DFT results

TaNb<sub>2</sub>Mo<sub>3</sub> [Cmm2, No. 35], (010) face, 11.4 Å film | r2SCAN+SOC | calculated band gap 0.00 eV
CuGe<sub>3</sub>As<sub>4</sub> [Pmn2<sub>1</sub>, No. 31] | HSE06 | calculated band gap 0.00 eV
Mg<sub>3</sub>Zn<sub>2</sub>Sn [P4/mmm, No. 123], (110) face, 11.7 Å film | r2SCAN | calculated band gap 0.00 eV
LaAuZn<sub>2</sub>In [I-4m2, No. 119], (100) face, 8.7 Å film | HSE06 | calculated band gap 0.00 eV
Na2AgCl3 [I4/mmm] | N12-SX | calculated band gap 3.30 eV
CaZn<sub>2</sub>Bi<sub>2</sub> [P-3m1, No. 164], (10-11) face, 10.4 Å film | HSE06 | calculated band gap 0.68 eV
Ti2TaAl3 [Cmmm], (010) surface, 5.9 Å film | optB88-vdW | calculated band gap 0.00 eV
YNi<sub>2</sub>Al<sub>2</sub> [I4/mmm, No. 139], (100) face, 5.9 Å film | HSE12s+SOC | calculated band gap 0.00 eV